{"formula": "Ge", "sg": "Cmcm", "case": "(001) surface, 13.2 Å film, hydrogen-capped", "xc": "r²SCAN", "ionization energy [eV]": 4.36}
{"formula": "orthorhombic PtSi", "sg": "Pnma", "case": "(010) slab, 5.4 Å film", "xc": "PBEsol", "density of states within about 0.2 eV of the Fermi level [states/eV per atom]": 0.387}
{"formula": "CoPt", "sg": "Pmma", "xc": "PBEsol", "Poisson's ratio (Hill average)": 0.335, "longitudinal speed of sound in a polycrystal [km/s]": 4.744, "transverse speed of sound in a polycrystal [km/s]": 2.361, "elastic Debye temperature [K]": 335.5}
{"formula": "hexagonal SnMg3", "sg": "P6_3/mmc", "xc": "PET-OMat-S (machine-learned potential)", "elastic constant C44 [GPa]": 11.37, "Poisson's ratio (Hill average)": 0.347, "longitudinal speed of sound in a polycrystal [km/s]": 4.152, "transverse speed of sound in a polycrystal [km/s]": 2.010, "elastic Debye temperature [K]": 237.6}
{"formula": "CrTe", "case": "(10-10)-cut slab, about 10 Å thick", "xc": "PBEsol", "net magnetic moment [μB/atom]": 1.86}
{"formula": "trigonal Lu2O3", "sg": "P-3m1", "case": "(0001) slab, 16.9 Å film", "xc": "PBEsol", "ionization energy [eV]": 6.69}
{"formula": "trigonal Ti2ZrN3", "sg": "P-3m1", "xc": "vdW-DF-cx", "density of states within about 0.4 eV of the Fermi level [states/eV per atom]": 0.384}
{"formula": "hexagonal Al3Lu", "sg": "P6_3/mmc", "case": "(0001) slab, 9.2 Å film", "xc": "r²SCAN", "surface energy [J/m2]": 1.37}
{"formula": "cubic Ni", "sg": "Fm-3m", "xc": "WC", "net magnetic moment [μB/atom]": 0.64, "measured": "saturation moment per atom 0.606 μB (at absolute zero)"}
{"formula": "orthorhombic Sn2In2Au", "sg": "Fmm2", "case": "(010) slab, 9.7 Å film", "xc": "r²SCAN", "density of states within about 0.2 eV of the Fermi level [states/eV per atom]": 0.405}
{"formula": "orthorhombic ordered Mg0.5Zn0.5O", "sg": "Ama2", "case": "(100) slab, 8.2 Å film", "xc": "PBE", "mean distance to the nearest neighbour [Å]": 1.936, "distance between the film's outermost nuclei [Å]": 6.632, "shortest distance between two atoms [Å]": 1.900}
{"formula": "β-ZnP2", "sg": "P21/c", "case": "(001) surface, 3.7 Å film", "xc": "PBE", "mean distance to the nearest neighbour [Å]": 2.175, "distance between the film's outermost nuclei [Å]": 3.484, "shortest distance between two atoms [Å]": 2.064}
{"formula": "tetragonal SnMg2SiN4", "sg": "I-4", "case": "V_Mg⁰ (site 2 of 2), 40-atom cell, from the pure elements", "xc": "MACE-MPA-0 (machine-learned potential)", "formation energy [eV]": 4.99}
{"formula": "monoclinic TaLi5O5", "sg": "C2/m", "xc": "r²SCAN", "calculated widest gap near the Fermi level [eV]": 4.328, "calculated gap between filled and empty levels [eV]": 4.328}
{"formula": "HfZr5N6", "sg": "C2/m", "case": "(010) surface, 14.5 Å film", "xc": "PBEsol", "surface energy [J/m2]": 2.84}
{"formula": "InGaP2", "sg": "P3m1", "case": "neutral In vacancy, 36-atom cell", "xc": "PBEsol", "remark": "doubtful", "net spin moment of the cell [μB]": 0.250, "largest spin moment on one atom [μB]": 0.052}